Relaxed structures from a DFT study of these cases:
- the reaction Zr(C2H5)2* + F* + C2H6(g) → Zr(C2H5)3* + HF(g) at a top Zr atom (originally bonded to 6 F; already out on the surface, 6.4 Å from its lattice site) on fluorinated monoclinic ZrO2(-111), with 18.0 F per nm²
- the reaction Zr(C2H5)3* + F* → Zr vacancy + ZrF(C2H5)3(g) at a top Zr atom (originally bonded to 6 F; already out on the surface, 6.4 Å from its lattice site) on fluorinated monoclinic ZrO2(-111), with 18.0 F per nm²
- the reaction Zr* + 4 F* → Zr vacancy + ZrF4(g) at a top Zr atom (originally bonded to 6 F; already out on the surface, 6.4 Å from its lattice site) on fluorinated monoclinic ZrO2(-111), with 18.0 F per nm²
- the reaction Zr* + 4 F* + 3 C2H6(g) → Zr vacancy + ZrF(C2H5)3(g) + 3 HF(g) at a top Zr atom (originally bonded to 6 F; already out on the surface, 6.4 Å from its lattice site) on fluorinated monoclinic ZrO2(-111), with 18.0 F per nm²
- the reaction Zr(C2H5)2* + F* + Zn(C2H5)2(g) → Zr(C2H5)3* + ZnF(C2H5)(g) at a top Zr atom (originally bonded to 6 F; already out on the surface, 6.4 Å from its lattice site) on fluorinated monoclinic ZrO2(-111), with 18.0 F per nm²
- the reaction Zr* + 4 F* + 3 Zn(C2H5)2(g) → Zr vacancy + ZrF(C2H5)3(g) + 3 ZnF(C2H5)(g) at a top Zr atom (originally bonded to 6 F; already out on the surface, 6.4 Å from its lattice site) on fluorinated monoclinic ZrO2(-111), with 18.0 F per nm²
- a top Zr atom (originally bonded to 6 F; already out on the surface, 6.4 Å from its lattice site) carrying 2 C2H5 (the surface has 2 F fewer) on fluorinated monoclinic ZrO2(-111), with 18.0 F per nm²
- a top Zr atom (originally bonded to 6 F; already out on the surface, 6.4 Å from its lattice site) carrying 3 C2H5 (the surface has 3 F fewer) on fluorinated monoclinic ZrO2(-111), with 18.0 F per nm²

They can include metastable forms and reference structures, such as a clean host or a free molecule. Learned potentials proposed many of the starting structures, and made any amorphous part.

A slab (C6F45H15O48Zr36), relaxed in r2SCAN+rVV10 with the first 48 atoms held:
150
Lattice="11.9703 0 0 -4.9808 11.1149 0 0 0 30" pbc="T T F"
F 9.416 1.998 6.005
F 3.769 5.708 6.004
F -1.879 9.416 6
F 6.556 1.361 6.582
F 0.907 5.067 6.582
F 7.224 8.771 6.582
F 2.499 2.951 6.812
F 8.819 6.657 6.812
F 3.168 10.36 6.813
F -0.054 2.424 6.918
F 6.268 6.127 6.92
F 0.618 9.832 6.919
F 1.662 0.015 7.116
F 7.983 3.722 7.116
F 2.332 7.427 7.116
F 10.669 0.321 7.457
F 5.018 4.027 7.457
F -0.633 7.733 7.457
Zr 9.733 2.516 7.792
Zr 4.082 6.221 7.793
Zr -1.568 9.925 7.79
O 4.276 0.652 7.855
O -1.375 4.358 7.854
O 4.945 8.062 7.856
Zr 6.382 0.217 8.083
Zr 0.73 3.923 8.081
Zr 7.05 7.628 8.082
Zr 3.832 2.529 8.253
Zr -1.818 6.235 8.253
Zr 4.502 9.94 8.254
F 8.421 0.907 8.529
F 2.77 4.612 8.528
F -2.88 8.319 8.529
Zr 0.496 0.382 8.725
Zr 6.815 4.087 8.724
Zr 1.165 7.793 8.724
F 1.828 2.098 8.913
F 8.149 5.802 8.914
F 2.499 9.507 8.915
O 5.924 2.207 8.965
O 0.273 5.912 8.964
O 6.593 9.617 8.966
O -0.662 2.122 9.224
O 5.658 5.827 9.225
O 0.008 9.533 9.225
O 8.57 3.279 9.473
O 2.92 6.984 9.473
O -2.73 10.69 9.473
O 3.828 2.944 10.207
O -1.817 6.654 10.203
O 4.527 10.383 10.203
O 6.654 0.234 10.503
O 0.975 3.879 10.504
O 7.35 7.653 10.543
O 0.239 0.302 10.833
O 6.553 3.996 10.83
O 0.876 7.729 10.831
Zr 5.556 2.014 11.086
Zr -0.088 5.717 11.125
Zr 6.22 9.422 11.138
O 4.242 0.473 11.32
Zr -0.291 2.344 11.288
Zr 6.026 6.061 11.335
O 4.942 7.859 11.279
O -1.395 4.138 11.375
Zr 0.385 9.774 11.357
O 4.08 5.427 11.536
Zr 2.944 7.229 11.539
Zr -2.679 10.964 11.54
O 9.718 1.738 11.603
Zr 8.607 3.559 11.559
O -1.582 9.149 11.597
Zr 8.435 0.146 11.764
Zr 2.756 3.907 11.795
Zr -2.871 7.559 11.782
O 2.442 9.331 12.035
O 8.065 5.618 12.087
O 1.758 1.895 12.151
O 1.685 5.674 12.155
O 7.286 1.944 12.339
O -3.979 9.398 12.396
O 4.574 2.993 12.668
O -1.184 6.593 12.682
O 5.192 10.341 12.687
F -0.272 2.515 13.408
O 0.47 10.148 13.426
O 5.923 6.173 13.451
O 3.467 7.578 13.58
O 8.741 3.695 13.685
O -2.289 11.105 13.696
O 2.462 3.734 13.935
O -3.255 7.397 13.927
O 8.131 0.03 13.954
F 0.81 7.59 14.035
Zr 2.185 9.166 14.14
Zr 7.736 5.446 14.209
Zr 1.475 1.717 14.253
F 0.108 5.064 14.317
O 0.219 0.105 14.465
Zr 7.78 2.095 14.54
F 6.2 8.733 14.474
F 5.656 1.373 14.632
Zr 4.578 3.343 14.579
Zr -3.534 9.429 14.592
Zr -1.125 6.875 14.653
Zr 5.235 10.738 14.689
O 6.514 3.771 14.789
F 9.833 1.599 15.006
O -1.487 8.842 15.014
Zr 4.773 7.002 15.063
Zr -0.666 10.727 15.184
F 3.373 1.834 15.386
O 4.014 5.123 15.358
F 3.878 9.243 15.414
Zr 1.801 5.125 15.544
F -2.484 5.554 15.481
F 0.964 2.971 15.773
F 6.714 6.237 15.808
F 1.118 9.653 15.811
F 2.618 7.046 15.861
F -2.692 10.775 16.048
F 0.162 6.4 16.25
F 7.647 1.783 16.419
F 7.829 8.674 16.354
F 5.786 10.371 16.589
F 4.694 0.257 16.935
F 5.148 7.762 16.901
F 2.068 4.635 17.332
H -2.234 7.39 17.386
H -0.221 1.357 17.726
H -1.903 8.94 18.155
Zr 6.612 8.916 18.212
C -2.206 7.907 18.352
C -0.471 1.098 18.758
H 10.407 1.097 18.828
H -1.403 7.439 18.93
H 3.413 8.56 18.871
H 4.567 9.873 18.878
C 8.401 7.819 19.035
H -3.761 10.876 19.015
C -4.857 10.866 19.148
H 8.107 6.767 19.158
H -0.109 1.918 19.386
C 4.228 8.98 19.461
H 5.004 6.928 19.604
C 5.335 7.957 19.729
H -3.501 8.213 20.061
H 6.961 10.667 20.222
H 3.817 9.429 20.367
H 5.774 8.076 20.722
